Simulation summary

When Zn5Au2 (space group C2/c) is calculated with r²SCAN, the elastic constant (C46) is 3.2 GPa.

We ran r²SCAN on Ti2MnNiPd2Al2 (space group P-4m2) and found that its plasma frequency is 3.53 eV, its rms Fermi velocity is 3.78 ×10⁵ m/s, its resistivity times mean free path is 15.4 ×10⁻¹⁶ Ω m², its lowest plasma frequency is 3.48 eV, its highest plasma frequency is 3.64 eV and its resistivity times mean free path along best axis is 14.5 ×10⁻¹⁶ Ω m².